First-principles data

Formula  Case  Functional  Remark  Principal ¹³C hyperfine value (smallest in size) [MHz]  Principal ¹³C hyperfine value (middle in size) [MHz]  Principal ¹³C hyperfine value (largest in size) [MHz]  Core-polarization part of the isotropic ¹³C hyperfine coupling [MHz]
3C-SiC  nearest-neighbor O_C–V_Si pair, 3C polytype, charge +1, spin 3/2, about C3v symmetry, nucleus: C with 3 Si at 1.84 to 1.85 Å, with the most spin, mean of 3 alike  HSE  a state with opposed spins is lower; not HSE06's ground state  13.3  13.5  77.8  -24.6
diamond (C)  point defect N_C, charge 0, spin 1/2, about C3v symmetry, nucleus: C with 4 C at 1.53 to 1.55 Å, 2.35 Å from the atom with the most spin, mean of 3 alike  HSE  -  32.8  33.1  42.1  -2.23